PbHf2N3 (P-3m1) by r2SCAN+rVV10 -> density 11.65 g/cm³, cohesive energy 6.52 eV/atom, states at Fermi level 0.084 per eV per atom
LiFe2O3 (Immm) by DFT-r2SCAN -> density 5.07 g/cm³, cohesive energy 4.98 eV/atom
BaCaNH (P6_3mc) by r2SCAN+rVV10 -> density 4.23 g/cm³, energy above competing phases 34 meV/atom, cohesive energy 3.72 eV/atom
P2O5 (Fdd2) by DFT-r2SCAN -> density 2.66 g/cm³, energy above competing phases 7 meV/atom, cohesive energy 5.11 eV/atom; vs measured: density 2.7 g/cm³ (orthorhombic); P4O10 (phase not stated): cohesive energy 6734.3 kJ/mol (enthalpy of atomisation at 298 K)
In2GeF6 (P-3m1) by DFT-r2SCAN -> density 4.84 g/cm³, energy above competing phases 163 meV/atom, cohesive energy 3.88 eV/atom
LuPtAs (F-43m) by r2SCAN+D4 -> density 12.19 g/cm³, energy above competing phases 363 meV/atom, states at Fermi level 0.04 per eV per atom
BaN (C2/m) by r2SCAN+D3 -> density 5.22 g/cm³, energy above competing phases 0 meV/atom
Ba2GeS4 (Pnma) by r2SCAN+rVV10 -> density 4.20 g/cm³, energy above competing phases 15 meV/atom, cohesive energy 4.70 eV/atom; vs measured: density 4.15 g/cm³ (orthorhombic)